Computed values

## Be3Si2O7 in P21
DFT (r2SCAN) results
magnetic moment: 0.00 μB per atom

## PtNiO₃ in No. 148
hybrid DFT (HSE06) results
calculated least direct gap: 3.60 eV

## AgGaTeS in Cc, temperature: 900, bands: hse06, carriers: electrons, doping: 19
strained cells' levels (r²SCAN, without spin-orbit coupling) results
electrons' deformation potential: 6.1 eV

## HfCs₂O₃ in No. 64
DFT (r2SCAN) results
calculated band gap: 4.04 eV

## AlGaZnCu₂Se₅ in No. 1
DFT (r2SCAN) results
electronic permittivity by r2SCAN: 7.93

## Al₂PdCuO₄ in No. 166
DFT (r2SCAN) results
ratio of the second-greatest to the greatest of the three principal plasma energies: 1
share of sunlight that a flat surface absorbs: 73 %
transmittance of daylight through a film 200 nm thick: 8 %
plasmonic quality −ε1/ε2 at 555 nm: 0.00
reflectance at 555 nm: 16 %
contrast of the reflectance between polarisations at 555 nm: 7 points

## IrCoSb₆ in No. 12
DFT (r2SCAN) results
density: 8.37 g/cm³
energy above competing phases: 7 meV/atom
cohesive energy: 3.66 eV/atom

## Sr2AlIrO6 in Fm-3m
r²SCAN, from the optical spectrum results
plasma energy of the free electrons: 2.14 eV

## Zn₃BaS₄ in No. 121
DFT (r2SCAN) results
largest coupling of a longitudinal thickness vibration: 1.0 %
largest longitudinal piezoelectric strain coefficient: 6.3 pC/N
largest longitudinal piezoelectric stress coefficient: 0.32 C/m²
largest transverse coefficient e31,f of a clamped film: 0.33 C/m²
largest longitudinal piezoelectric voltage coefficient: 57.1 mV m/N
largest harvesting figure e31,f²/ε: 0.9 GPa

## Ca₃Sb₂ (tricalcium diantimonide) in No. 198
r²SCAN+rVV10 results
magnetic moment: 0.00 μB per atom

## ordered CsBr₀.₅Cl₂.₅ (100) surface in No. 11
DFT (r2SCAN) results
surface energy: 0.11 J/m²

## ordered Na₂.₅Li₀.₅AlF₆ (0001) surface in No. 146
DFT (r2SCAN) results
surface energy: 0.42 J/m²

## ordered Ta₀.₅Nb₀.₅C in No. 194, spin-orbit: if heavy
the Boltzmann equation for a metal (on r²SCAN's electron-phonon coupling, with PBEsol's spin-orbit correction) results
phonon-limited resistivity at 300 K: 39.99 μΩ cm
phonon-limited resistivity at 300 K along the best direction in r2SCAN, with any correction for spin-orbit coupling: 35.84 μΩ cm
ratio of the highest to the lowest resistivity by direction in r2SCAN, with any correction for spin-orbit coupling: 1.18
mean free path of electrons at 300 K in r2SCAN, with any correction for spin-orbit coupling: 8.3 nm
Drude lifetime of the electrons at 300 K in r2SCAN, with any correction for spin-orbit coupling: 16.5 fs
resistivity at 300 K of a square wire 8 nm wide in r2SCAN, with any correction for spin-orbit coupling: 65.5 μΩ cm

## ordered Ge₀.₆₂₅Si₀.₃₇₅S₂ in No. 1
r²SCAN+rVV10 results
remark: without LO-TO splitting
highest zone-center phonon: 577 cm⁻¹

## Al₂LiAsSe₂ in No. 119
r²SCAN+rVV10 results
calculated least direct gap: 2.35 eV

## Li₄C₄Bi in No. 156
DFT (r2SCAN) results
formation energy: -0.23 eV per atom